First-principles data

Formula	Case	Theory	Energy relative to the unstrained cell [meV/atom]	Mean in-plane stress, positive in tension [GPa]
rock-salt lithium chloride	+1% biaxial strain in the (110) plane	DFT (PBEsol)	0.577	0.736